* α-cristobalite SiO2(101) with 2.4 OSiMe3 and 2.4 OH per nm², recoil ejection of CH3 from the surface, 5.055 eV center-of-mass recoil of CH3 along the outward normal, with its C atom 1.00 Å below the highest atom and 1 C-Si bond to the substrate, cell area 1.63 nm², T = 0 K, one trajectory: r2SCAN molecular dynamics highest force resisting detachment of CH3 from the surface 3.01 eV/Å, Δz(CH3) at peak force 0.680 Å, emission angle θ with respect to the surface normal as the CH3 comes clear 47 degrees, parallel kinetic energy E∥ of CH3 on clearing the surface 0.33 eV, kinetic energy of the CH3 group about its centre of mass as it comes free 0.00 eV, total kinetic energy of the slab atoms at the moment the CH3 comes clear 0.39 eV